Computed values

formula; space group; system; experiment; theory; remark; surface energy σ [J/m²]
Ru9Zn6GeSb8; Fm-3m; (110) surface; -; r²SCAN+rVV10; -; 1.77
Li4Cu2SbAsS8; P1; (1-10) surface; -; r²SCAN; -; 0.25
NaCuS2; C2/m; (001) surface; -; r²SCAN; -; 0.36
Na9O3(PO4); P-4m2; (110) facet; -; PBEsol; perhaps lowered by a distortion; 0.05
Ru2AlGe(331) surface; Fm-3m; -; -; r²SCAN; -; 2.24
La2AlRhO6(411) surface; Pmc21; -; -; r²SCAN; -; 1.48
TaCoNi2(010) surface; Cmcm; -; -; r²SCAN; -; 2.48
tungsten carbide(211) surface; Pm-3m; -; WC (P-6m2): mean surface energy 2.8 J/m²; r²SCAN; -; 0.85
Eu3GaO(001) surface; I4/mcm; -; -; r²SCAN; -; 0.73
Nb6O(13-1) surface; C2/m; -; -; PBEsol; -; 2.50
NaPt2Au3O6; C2/m; (100) surface; -; r²SCAN; -; 1.01
Ag2ZnSnS4; Pc; (230) surface; -; r²SCAN+rVV10; perhaps lowered by a distortion; 0.49
CuHgBeGaTe4; I-4; (001) surface; -; r²SCAN+rVV10; -; 0.51
ScVRu2; P4/mmm; (212) surface; -; r²SCAN; -; 2.45
Na2LuBiTe4; P2/m; (101) surface; -; r²SCAN+rVV10; -; 0.51
Sr26Zn12HfO40(001) surface; Cm; -; -; r²SCAN; may be polar; 0.93
Cu7Al2O10(001) surface; P-1; -; -; r²SCAN+U+rVV10; -; 0.98
NbNi4IrCuTe2(100) surface; C2/m; nonmagnetic calculation; -; r²SCAN; -; 0.32
Ni22Ge7S4(001) surface; Amm2; -; -; r²SCAN+rVV10; -; 0.16
Li2Ca6Mg3ZrS12; Cm; (11-3) surface; -; r²SCAN+rVV10; -; 0.85
SrBiCuS3(130) surface; Cmcm; -; -; r²SCAN; -; 0.38
MgCu3(01-18) surface; R-3m; -; -; r²SCAN; -; 1.39
NaSrBO3; P21/c; (100) surface; -; r²SCAN; -; 0.72
GaZr2CS2(0001) surface; P-3m1; -; -; r²SCAN; -; 0.00
Mg5Zn2O7(310) surface; Cmc21; -; -; r²SCAN; -; 1.41
Li3CuGa4Si8O24(1-10) surface; P1; -; -; r²SCAN; -; 0.86
Rh2TiSn; Fm-3m; (110) surface; -; r²SCAN; -; 1.25
PdSn4(01-12) surface; P3121; -; -; r²SCAN; -; 0.49
CsNb3O6; R-3; (0001) surface; -; r²SCAN; -; 0.33
Hf3O3N2(110) surface; Cmc21; -; -; r²SCAN; -; 1.22
Ta4WGe3; I4/mcm; (101) surface; -; r²SCAN; -; 1.94
TaNb38O40(1-10) surface; P1; -; -; r²SCAN; -; 1.68